Simulation summary

Q: What does PBEsol+SOC give for Ca2PoTe [P4/mmm]?
A: The mixing energy relative to CaPo and CaTe in the Fm3̄m structure is 7.362 meV/atom.